First-principles data

Ga substituting for Al (8-fold site) in Y3Ru2Al9 [Immm] (1 in 18) was studied in rev-vdW-DF2, where its average DOS within approximately ±0.4 eV of the Fermi level equals 0.414 states/eV per atom.
a (100)-oriented Ba3Al2Sn2 surface [Immm] (film 11.4 angstroms in thickness) was studied in DFT-PBEsol, where its average DOS within approximately ±0.2 eV of the Fermi level equals 1.013 states/eV per atom.
Within r²SCAN+rVV10, a (11-20)-oriented NiAgCu4Al2 surface [R3m] (film 4.1 angstroms in thickness) is found to have a WF of 4.54 eV.
Hf2Zr2S5O [Cm] was studied in MACE-MPA-0 (machine-learned potential), where its polycrystalline shear modulus in the Voigt-Reuss-Hill approximation equals 43.12 GPa, its Young's modulus (Voigt–Reuss–Hill average) equals 108.2 GPa, its highest Γ-point phonon frequency of the simulation cell equals 363.4 cm⁻¹, its ν_VRH equals 0.255, its longitudinal acoustic velocity (polycrystalline average) equals 4.556 km s⁻¹ and its aggregate shear-wave velocity VS equals 2.613 km s⁻¹.
Se_S (site 3 of 5) in MgPb2Sn2S5 [R3m] (on 1 of 15 sublattice sites) was studied in PET-MAD-S 1.6 (machine-learned potential), where its energy of substitution equals 0.17 eV.
KSe [P-62m] was studied in AK13, where its calculated max. energy gap near EF equals 1.884 eV and its calculated gap between the highest occupied and lowest unoccupied levels equals 1.884 eV.
Within r²SCAN+D3(BJ), Li_W in 2H-WS2 [P63/mmc] (on 1 of 8 sublattice sites) is found to have an energy of substitution of 4.01 eV.
Within PET-OMAD-S (machine-learned potential), a (101)-oriented BaMgBiH surface [P4/nmm] (film 8.4 angstroms in thickness) is found to have a surface energy γ of 0.55 J/m2.
Within DFT-PBEsol, Ag2PdF4 [P21/c] is found to have a volume of 14.1 Å³ per atom.
Within DFT-HSE06, V_Mg× in Mg2RuGa3 [R-3m] (24-atom simulation cell) is found to have an average DOS within approximately ±0.4 eV of the Fermi level of 0.337 states/eV per atom.
Within PET-OMat-S (machine-learned potential), a (0001)-oriented Ni2ZnAl2 surface [P-3m1] (film 9.7 angstroms in thickness) is found to have a surface energy γ of 1.58 J/m2.
Within PBEsol+D3(BJ), S substituting for P (next to 2 Ga and 2 In) in InGaPAs [Pmm2] (1 in 8) (remark: doubtful: it includes the strain energy of another functional's geometry) is found to have an energy of substitution of -0.11 eV.
N_C (site 2 of 5) in TiSi3TaC5 [P3m1] (on 1 of 20 sublattice sites) was studied in DFT-PBEsol, where its energy of substitution equals -1.64 eV.
Within DFT-r2SCAN, Ba_Ca in SrCaInN [Cmcm] (on 1 of 8 sublattice sites) is found to have a unit cell dimension a of 3.664 Å, a unit-cell parameter b of 21.53 Å, a c of 5.043 Å, an average bond length at the dopant site (4 nearest neighbors) of 2.687 Å and a volume change per atom of 1.939 %.
Within r²SCAN+SOC, MnReIr8 [P4/m] is found to have a calculated Eg of 0.00 eV.
a (100)-oriented Hf2ZrN surface [Cmmm] (film 7.2 angstroms in thickness) was studied in DFT-r2SCAN, where its surface energy γ equals 1.91 J/m2.